Within DFT-r2SCAN, InB6P7 [Imm2] is found to have an E_form of -0.27 eV atom⁻¹.

Within DFT-PBEsol, HgS2Zr [R-3m] is found to have an E_form of -1.15 eV atom⁻¹.

ordered Hf2CSi0.5Sn0.5 [P-6m2] was studied in DFT-PBEsol, where its E_form equals -0.86 eV atom⁻¹.

Within r2SCAN-L, Pt3V5 [P-4m2] is found to have an E_form of -0.40 eV atom⁻¹.

Si6TaVW [Fmm2] was studied in DFT-HSE06 (remark: doubtful: it includes the strain energy of another functional's geometry), where its E_form equals -0.41 eV atom⁻¹.

Within BEEF-vdW, TiIn3 [I4/mmm] is found to have an E_form of 0.01 eV atom⁻¹.

Within DFT-r2SCAN, KO2Sc [P6_3/mmc] is found to have an E_form of -3.03 eV atom⁻¹.

Within TM, MgSbSr [I4/mmm] is found to have an E_form of -0.78 eV atom⁻¹.

Ir5Re [Cmmm] was studied in r2SCAN+SOC, where its E_form equals -0.10 eV atom⁻¹.

Within r2SCAN+rVV10, Ir3NiSc4 [I4/mmm] (remark: doubtful: it includes the strain energy of another functional's geometry) is found to have an E_form of -0.99 eV atom⁻¹.

KLiZnO2 [P3m1] was studied in DFT (LDA) (remark: doubtful: it includes the strain energy of another functional's geometry), where its E_form equals -1.74 eV atom⁻¹.

Within AM05, ordered Zn0.5Hg0.5O [C2/c] is found to have an E_form of -0.86 eV atom⁻¹.

scandium orthoaluminate (ScAlO3) [R3c] was studied in DFT-PBEsol, where its E_form equals -3.36 eV atom⁻¹.

CrNi3Zn2 [P4/mmm] was studied in mBEEF, where its E_form equals -0.06 eV atom⁻¹.

Cu3Ta [Pm-3m] was studied in DFT-HSE06, where its E_form equals 0.46 eV atom⁻¹.

Within DFT-r2SCAN, ordered K0.2Na0.8I [R-3m] is found to have an E_form of -1.64 eV atom⁻¹.

Within PET-OMat-S (machine-learned potential), BaNiSn3 [I4mm] is found to have an E_form of -0.48 eV atom⁻¹.

AuLu3O6 [P-1] was studied in WC (remark: doubtful: it includes the strain energy of another functional's geometry), where its E_form equals -2.83 eV atom⁻¹.

AgSc2Sn [Fm-3m] was studied in DFT-r2SCAN, where its E_form equals -0.50 eV atom⁻¹.

LiZn2GaS4 [I-42m] was studied in r2SCAN+D4, where its E_form equals -1.14 eV atom⁻¹.

ordered PbS0.8Se0.2 [R-3m] was studied in N12, where its E_form equals -0.44 eV atom⁻¹.

Within DFT-HSE06, AuCoS2 [R-3m] is found to have an E_form of -0.47 eV atom⁻¹.

Within DFT-r2SCAN, Ag2Se2SiTe [Cmc2_1] is found to have an E_form of -0.25 eV atom⁻¹.

ZrTiSnS6 [P3m1] was studied in r2SCAN+rVV10 (remark: doubtful: it includes the strain energy of another functional's geometry), where its E_form equals -1.32 eV atom⁻¹.